## triclinic MgMoO4 (space group P-1), (110)-oriented surface
DFT (r2SCAN) results
surface energy: 0.72 J/m²

## rhombohedral Ti2C (space group R-3m)
DFT (r2SCAN) results
bulk modulus: 143 GPa

## delafossite AgFeO2 (space group R-3m)
r²SCAN+U results
shear modulus: 41 GPa
Young's modulus: 112 GPa

## FeCo4Al3 (space group P4/mmm)
DFT (r2SCAN) results
energy of formation: -0.45 eV per atom

## orthorhombic SrAg2SiS4 (space group I222)
r²SCAN+rVV10 results
energy of formation: -1.02 eV per atom

## olivine-type Mg2SiSe4
diffusion Monte Carlo on cohesion (with LDA's fixed nodes) results
cohesive energy by diffusion Monte Carlo: 3.68 eV per atom

## ScRhGe (space group P-62m)
r²SCAN+rVV10 results
energy of formation: -1.07 eV per atom

## Th5AsP4 (space group Immm)
DFT (r2SCAN) results
shear modulus: 56 GPa
Young's modulus: 144 GPa

## rhombohedral Mn2Se3 (space group R-3)
r²SCAN+rVV10 results
density: 5.50 g/cm³
energy above competing phases: 25 meV/atom
cohesive energy: 3.76 eV/atom
states at Fermi level: 0.44 per eV per atom

## trigonal BaMn2F6 (space group P-31m), (11-20)-oriented surface
r²SCAN+U results
surface energy: 0.55 J/m²

## monoclinic Ca2FePdO6 (space group P21/c)
DFT (r2SCAN) results
lead of the best altermagnetic order over the best other: -4.8 meV per magnetic atom

## Ag2InGaTe4 (space group I-4)
r²SCAN+rVV10 results
energy of formation: -0.31 eV per atom

## triclinic Ag2MgSiSe3S (space group P1)
DFT (r2SCAN) results
net moment: 0.00 μB per atom

## orthorhombic NaCuSe2 (space group Cccm)
DFT (r2SCAN) results
density: 4.95 g/cm³
energy above competing phases: 63 meV/atom
cohesive energy: 3.05 eV/atom
states at Fermi level: 0.04 per eV per atom

## MgB2O4 (space group C2/c)
DFT (r2SCAN) results
bulk modulus: 166 GPa

## cubic Sr4Al6O12Te (space group I-43m)
DFT (r2SCAN) results
net moment: 0.00 μB per atom

## HfCuGeAs (space group P4/nmm)
DFT (r2SCAN) results
volume: 16.4 Å³ per atom

## farringtonite-type Co3(PO4)2
r²SCAN+U+rVV10 results
lead of the best altermagnetic order over the best other: -1.2 meV per magnetic atom

## V3MoO6 (space group Pna21)
r²SCAN+U results
bulk modulus: 176 GPa

## trigonal CdPtTeO6 (space group P-31c)
r²SCAN+rVV10 results
density: 7.91 g/cm³
energy above competing phases: -43 meV/atom
cohesive energy: 4.10 eV/atom

## ClF3 (space group Pnma)
diffusion Monte Carlo on cohesion (with LDA's fixed nodes) results
cohesive energy by diffusion Monte Carlo: 1.47 eV per atom

## triclinic AgPbF6 (space group P-1)
DFT (r2SCAN) results
shear modulus: 12 GPa
Young's modulus: 31 GPa

## cubic ordered In0.75Al0.25As (space group P-43m)
r²SCAN+rVV10 results
density: 4.86 g/cm³
energy above competing phases: 263 meV/atom
cohesive energy: 3.15 eV/atom
states at Fermi level: 0.00 per eV per atom

## triclinic Ba4Bi2O9 (space group P-1), (01-1)-oriented surface
DFT (r2SCAN) results
surface energy: 0.67 J/m²